- SrMn<sub>2</sub>AsP (I4mm): r2SCAN hole eff. mass (ab plane) 2.0 m_0, hole effective mass along [001] 0.50 m_0
- KCa<sub>2</sub>PuO<sub>6</sub> (R3): r2SCAN hole eff. mass (ab plane) 15 m_0, hole effective mass along [001] 16 m_0
- C<sub>18</sub>H<sub>26</sub>N<sub>6</sub>O<sub>10</sub> (P-1): r2SCAN+rVV10 valence-band hole effective mass at an angle of 10° to a 6.7 m_0, hole mass along an axis tilted 5° from [011] 9.5 m_0, hole mass along an axis tilted 27° from [01−1] 16 m_0
- K<sub>2</sub>MoI<sub>4</sub>O<sub>14</sub> (C2/c): r2SCAN valence-band hole effective mass at an angle of 11° to a 2.5 m_0, hole effective mass at 11 degrees from the direction perpendicular to the ab plane 7.2 m_0, hole mass along the b-axis 14 m_0
- C16H36I8N4O4Pb3 (P-1): r2SCAN+rVV10 m<sub>h</sub>* (4° from b) 1.3 m_0, hole mass along an axis tilted 20° from [101] 4.1 m_0, hole mass along an axis tilted 21° from [11−1] 9.1 m_0
- RbFeHfS3 (P-1): r2SCAN hole mass along an axis tilted 21° from [111] 4.0 m_0, hole mass along an axis tilted 4° from [1−1−1] 25 m_0
- SrNi(PO4)2 (C2/m): r2SCAN+U hole mass along the b-axis 1.8 m_0, valence-band hole effective mass at an angle of 5° to a 20 m_0
- V3OF11 (Pc): r2SCAN+U+rVV10 hole effective mass along [001] 4.0 m_0, hole mass along the b-axis 50 m_0
- NaTlMgCl<sub>6</sub> (P-31c): r2SCAN+rVV10 hole eff. mass (ab plane) 12 m_0, hole effective mass along [001] 4.0 m_0
- C<sub>16</sub>H<sub>24</sub>Cl<sub>4</sub>CuN<sub>2</sub> (C2): r2SCAN+rVV10 hole mass along the b-axis 8.3 m_0
- CsLiTcBr<sub>6</sub> (P312): r2SCAN+rVV10 hole eff. mass (ab plane) 24 m_0
- YCd<sub>3</sub>P<sub>3</sub> (P6<sub>3</sub>/mmc): r2SCAN hole eff. mass (ab plane) 0.34 m_0, hole effective mass along [001] 1.3 m_0
- Rb3K3CrBr8 (C2/m): r2SCAN+U+rVV10 valence-band hole effective mass at an angle of 12° to a 14 m_0, hole mass along the b-axis 34 m_0, hole effective mass at 12 degrees from the direction perpendicular to the ab plane 44 m_0
- KSnMoF6 (P3): r2SCAN+U hole eff. mass (ab plane) 3.5 m_0
- K<sub>2</sub>NaH<sub>2</sub>Cl (P4/mmm): r2SCAN hole eff. mass (ab plane) 1.4 m_0
- RbTaH<sub>2</sub>Cl<sub>8</sub> (P-1): r2SCAN+rVV10 hole mass along an axis tilted 20° from [110] 2.6 m_0, hole mass along an axis tilted 25° from [1−10] 6.5 m_0, hole mass along an axis tilted 20° from [101] 26 m_0
- GdRhCl6 (No. 5): r2SCAN+rVV10 hole effective mass at 4° from the c axis 1.8 m_0, m<sub>h</sub> at 4° to the (100) plane normal 2.5 m_0, hole mass along the b-axis 36 m_0
- HfZr<sub>2</sub>Ni<sub>4</sub>Sb<sub>4</sub> (I-42m): r2SCAN hole eff. mass (ab plane) 0.58 m_0, hole effective mass along [001] 3.6 m_0
- C11H19NO8 (P21): r2SCAN+rVV10 hole mass along the b-axis 22 m_0
- CaIn2SnCl6 (R3): r2SCAN+rVV10 hole eff. mass (ab plane) 1.6 m_0, hole effective mass along [001] 1.3 m_0
- Lu<sub>5</sub>As<sub>2</sub>O<sub>10</sub>Cl (C2/m): r2SCAN valence-band hole effective mass at an angle of 8° to a 1.4 m_0, hole effective mass at 8 degrees from the direction perpendicular to the ab plane 10 m_0, hole mass along the b-axis 12 m_0
- Li<sub>2</sub>MnN<sub>2</sub> (P-3m1): r2SCAN hole eff. mass (ab plane) 0.90 m_0, hole effective mass along [001] 7.3 m_0
- KCu<sub>2</sub>TeCl<sub>8</sub> (P-1): r2SCAN+rVV10 hole mass along an axis tilted 8° from [10−1] 0.84 m_0, hole mass along an axis tilted 10° from [101] 3.5 m_0
- C13H20ClN3O2 (P-1): r2SCAN+rVV10 effective hole mass at 2 degrees from the direction perpendicular to the a–c plane 36 m_0
- C4H8CaO10P2 (P2/c): r2SCAN+rVV10 m<sub>h</sub> at 12° to the (100) plane normal 13 m_0
- NaTlHgF<sub>6</sub> (P4<sub>2</sub>nm): r2SCAN hole eff. mass (ab plane) 2.0 m_0
- Tl8PaSe6 (R-3): r2SCAN+rVV10 hole effective mass along [001] 39 m_0
- Ca<sub>2</sub>CdBr<sub>6</sub> (C2/m): r2SCAN+rVV10 hole mass along an axis tilted 6° from [10−1] 0.71 m_0, hole effective mass at 24 degrees from the direction perpendicular to the ab plane 3.8 m_0, hole mass along the b-axis 5.2 m_0
- C<sub>12</sub>H<sub>9</sub>NO<sub>3</sub> (P-1): r2SCAN+rVV10 valence-band hole effective mass at an angle of 4° to a 0.88 m_0, hole mass along an axis tilted 8° from [1−1−1] 6.6 m_0
- Ag<sub>2</sub>UO<sub>2</sub>(SeO<sub>3</sub>)<sub>2</sub> (P2<sub>1</sub>/c): r2SCAN hole eff. mass (a direction) 4.7 m_0, hole mass along the b-axis 5.9 m_0
- CdZnSe<sub>2</sub> (Pmn2<sub>1</sub>): r2SCAN+rVV10 hole eff. mass (a direction) 0.29 m_0, hole mass along the b-axis 1.7 m_0, hole effective mass along [001] 1.7 m_0
- BaAl<sub>2</sub>TeO<sub>6</sub> (C2/c): r2SCAN hole effective mass at 15 degrees from the direction perpendicular to the ab plane 4.7 m_0, hole mass along the b-axis 6.8 m_0, valence-band hole effective mass at an angle of 15° to a 9.8 m_0